W2S3Se, sheet, +1.5% uniaxial strain along a shortest lattice vector, other dimensions held
functional: LDA
remark: doubtful
ionization potential: 5.62 eV

tin(II) selenide, two-dimensional crystal
functional: PBE+D3(BJ)
ionization potential: 4.43 eV

gallium(II) sulfide, two-dimensional crystal
functional: r2SCAN+D3(BJ)
ionization potential: 6.52 eV

GaTe, sheet
functional: HSE06@PBE
ionization potential: 5.67 eV

germanium monoselenide, two-dimensional crystal, +3% uniaxial strain along a shortest lattice vector, other dimensions held
functional: revTPSS
ionization potential: 4.61 eV

TiSnS3Se, two-dimensional crystal, +3% biaxial strain in its plane
functional: PBE
remark: doubtful
ionization potential: 6.28 eV

InGaTe2, sheet
functional: LDA
remark: doubtful
ionization potential: 5.49 eV

molybdenum diselenide, two-dimensional crystal
functional: HSE06@PBE
ionization potential: 5.44 eV